DFT results

PBEsol gives a vanadium-on-Ni substitution in Al1 Ni1 in Pm-3m a m_loc(V defect), sign relative to the total moment of the cell of 1.50 μ_B.